r2SCAN + harmonic transition-state theory run on As dangling bond (back-bonded to two Ga and one Al) near the Al2O3/As-terminated GaAs(001) interface, 1.0 Å into the GaAs from interface 2, the lower As-terminated (001) face of GaAs against Al2O3, total charge 0, reaction: As• + NH3 → As-NH2 + H (remark: one path at one site in one model; the released atom ends up bonded, not free; only H's modes are counted, with one too many at the saddle; no tunnelling; not checked against measurements) finished: kinetic isotope effect on the forward rate, hydrogen over deuterium (at 125 °C) = 3.2, kinetic isotope effect on the forward rate, hydrogen over deuterium (at 400 °C) = 1.8, kinetic isotope effect on the reverse rate, hydrogen over deuterium (at 125 °C) = 1.4, kinetic isotope effect on the reverse rate, hydrogen over deuterium (at 400 °C) = 1.2